Calculated properties

[r2SCAN+rVV10] rock salt AlN with Mg on 12.5% of the cation sites and Ge on 12.5% of the cation sites, stress-free, one quasi-random Al36Mg6Ge6N48 cell: effective coordination number of N = 5.9, mean bond length of nitrogen atoms = 2.036 Å
[r2SCAN+rVV10//rev-vdW-DF2] surface reaction SiH₂Cl₂* → SiH₂Cl* + Cl* on silicon-terminated tetragonal WSi₂(112) precovered with 4.0 N(CH₃)₂/nm², supercell area of 1.24 nm² (remark: the same calculation in rev-vdW-DF2 missed its lab check on clean surfaces' barriers; the barrier may be too high, as the path starts above the reactants' lowest state): energy barrier for the surface reaction from the adsorbed initial state = 1.04 eV, activation energy of the reverse reaction from the separately adsorbed products = 1.88 eV, transition-state level on the energy profile, with the gas-phase reactant as zero = 0.66 eV, TS energy shift, covered minus clean surface, gas-referenced = 0.48 eV
[B3LYP-D4/C-PCM] the second intermediate in the aqueous cleavage of the Si-O bond of Si-OH at a corner of the cage Si4O6, whose other corners bear H (a cluster model of SiO2) by OH⁻, 3 further explicit waters, etchant at 1 mol/L, associative path; at this point: adduct: silicon–oxygen separation along the bond to the leaving group = 2.241 Å
[r2SCAN] amorphous In-Ga-Zn oxide (In:Ga:Zn = 1:2:1), O atom (bonded to 2 Ga and 1 Zn; 2.65 Å from the defect) at an O vacancy (charge +2; the missing O was bonded to 1 In and 2 Ga; nearest metals Ga at 2.0 Å, In at 2.4 Å, Ga at 3.0 Å, Ga at 3.1 Å and Ga at 3.2 Å) (remark: such values missed their lab check; a learned potential made the glass): ¹⁷O quadrupolar coupling constant C_Q = 4.91 MHz, EFG tensor asymmetry = 0.42
[r2SCAN+rVV10] H-terminated Si(110) (one H per surface Si atom), etch step (*Si)(*SiH)SiI2 + HI(g) → (*Si)SiI3 + *SiH2 (HI breaking the Si-Si chain bond; once the site has reacted with 1 HI), cell area 1.25 nm² (remark: its k-points omit Γ, so the gap may be too wide): HOMO level of the slab before the etch step (E_vac = 0) = -5.56 eV, E_LUMO − E_vac of the slab before reaction = -3.80 eV
[r2SCAN] single Ca interstitial in silicon-rich amorphous SiN:H with 13% H content, in the 0 charge state, mean over the most stable site of each cell (remark: the glass is a bond-switching model): total magnetisation = 0.0 Bohr magnetons
[r2SCAN] Cu located at the Σ5 (001) twist grain boundary of fcc Al, Γ = 1/0.80 atoms/nm² (remark: not checked against measurements): surface segregation energy from a substitutional site in bulk Al, solute left at its as-cleaved site (negative if bound) = 0.06 eV
[HSE06 ΔSCF] a-HfO₂/a-In₃GaZn₂O₈ stack, In atom (bonded to 6 O at 2.03 to 2.36 Å; bonded to the added O; 0.9 Å into the amorphous In3GaZn2O8 from the interface) at interstitial O (charge -2; 0.7 Å into the amorphous HfO2 from the interface) in a stack (remark: atoms' shifts narrowly missed their lab check; one small model of the interface; includes a wider rearrangement of the stack): In 3d binding energy shift relative to the average inside the defect-free amorphous In₃GaZn₂O₈ = -0.90 eV